DFT results

Crystal; Case; Functional; Result
second transition state in the aqueous cleavage of the Si-N bond of Si(OSiH3)2(NH2)-NHSiH3 (a cluster model of silicon oxynitride) by two HF; "3 further explicit waters, etchant at 1 mol/L, its parts already together, associative path; at this point: 2 H transfers"; B3LYP-D4/C-PCM; "r(Si–N_leaving) 1.786 Å; modulus of the imaginary frequency ω_i 969 cm^-1"
fifth intermediate in the aqueous cleavage of the Si-N bond of SiF2-NH in the ring SiF2NH(SiH2NH)2 (a cluster model of silicon nitride) by water (helped by H3PO4); "3 further explicit waters, etchant at 1 mol/L, associative path; at this point: adduct"; B3LYP-D4/C-PCM; "r(Si–N_leaving) 1.987 Å; Si–O distance to the incoming group 1.627 Å; angle between the newly formed bond and the leaving-group bond 92 °"
second saddle point for aqueous scission of the Si-N bond in Si(NH2)3-NH2 by the F⁻ anion (silicon nitride cluster model); "4 further explicit waters, etchant at 1 mol/L, associative path; at this point: H transfer"; B3LYP-D4/C-PCM; "r(Si–N_leaving) 1.765 Å; modulus of the imaginary frequency ω_i 1050 cm^-1"